First-principles data

1. oxygen vacancy in amorphous SnO<sub>2</sub>, E<sub>F</sub> = E<sub>CBM</sub>, μ = ½E(O<sub>2</sub>): HISS (remark: a learned potential made the glass; not checked against measurements; some of its traps are shallow in r2SCAN, and may ionise in a larger cell; at some sites another trap is over 1 eV lower) site-to-site standard deviation of the formation energy in charge state 0 1.07 eV